Computed values

Q: What does r2SCAN give for the (100) surface of ErPdSn [Pnma] (ending in Er over PdSn)?
A: The work function is 2.84 eV.

Task: estimate the r2SCAN result for a TbCo2In(001) slab [Pmma] (terminated by In over Tb).
Answer: direction-averaged surface stress (tensile positive) 0.6 N/m

Q: What does r2SCAN give for a CaSn$_3$(100) slab [Pm-3m] (terminated by 2 Sn over CaSn)?
A: The work function is 4.39 eV.

Q: What does HSE06 give for a Ba$_2$MnS$_3$(001) slab [Pnma] (terminated by Mn over S, from the bulk band edges)?
A: The ionisation energy is 5.46 eV.

Q: What does r2SCAN give for a Pd$_{21}$Ge$_8$(110) slab [I4$_1$/a] (terminated by Pd over Ge)?
A: The direction-averaged surface stress (tensile positive) is 1.8 N/m.

Q: What does r2SCAN+rVV10 with HSE06 band edges give for a tellurium vacancy defect in CsErCdTe$_3$ [Cmcm] (crystallographic site 8f, atomic coordinates (0, 0.38, 0.54)) (remark: further charges may be stable)?
A: The full width at half maximum of the emission band at room temperature for electron capture at charge +1 is 0.45 eV.

Task: estimate the r2SCAN result for the (100) surface of Ga8BiAs7 [F-43m] (ending in half a plane of Ga over 4 As, 4 Ga and BiAs3, from the bulk band edges).
Answer: ionisation energy 4.58 eV

Q: What does r2SCAN+rVV10 give for a BaSrZnAs$_2$(010) slab [Cmc2$_1$] (terminated by Ba over As, from the bulk band edges)?
A: The E$_{vac}$ − E$_{CBM}$ is 1.71 eV.

Task: estimate the r2SCAN result for a LaMg$_4$Cu(10-10) slab [P-62m] (terminated by Mg over La).
Answer: work function 3.18 eV

Q: What does r2SCAN with HSE06 band edges give for interstitial O in MgGa4O7 [C2/c]?
A: The 0–0 transition energy for hole capture starting from charge state -1 is 2.52 eV and the lattice relaxation energy for hole capture by the -1 charge state is 1.80 eV.

Task: estimate the r2SCAN result for a ZrNbO$_4$(100) slab [C2/m] (terminated by O over Nb, O and O, from the bulk band edges).
Answer: ionisation energy 4.21 eV

Q: What does r2SCAN+rVV10 give for a Hg$_2$CdSeS$_2$(100) slab [Cmc2$_1$] (terminated by HgS over CdSe, from the bulk band edges)?
A: The E$_{vac}$ − E$_{CBM}$ is 4.95 eV.

Task: estimate the r2SCAN result for GaTi$_8$N$_4$ [I4/m].
Answer: first-neighbor distance r(Ti–N) 2.03 Å and first-neighbor distance r(Ga–Ti) 2.87 Å

Task: estimate the r2SCAN with HSE06 band edges result for interstitial nitrogen in Na$_4$CdU$_3$N$_8$ [R-3m] (equilibrated with the crystal's decomposition phases).
Answer: midgap formation energy 1.50 eV

Q: What does r2SCAN+rVV10 give for a KNH$_2$(111) slab [P2$_1$/m] (terminated by H over N, from the bulk band edges)?
A: The ionisation energy is 3.26 eV.

Q: What does r2SCAN+rVV10 with HSE06 band edges give for interstitial magnesium in BaMg$_2$Sb$_2$ [P-3m1] (remark: further charges may be stable)?
A: The (+/2+) double donor level above the valence band is 1.27 eV, the (+/2+) double donor level below the conduction band is 0.09 eV, the (0/+) donor level above the valence band is 1.34 eV and the (0/+) donor level below the conduction band is 0.02 eV.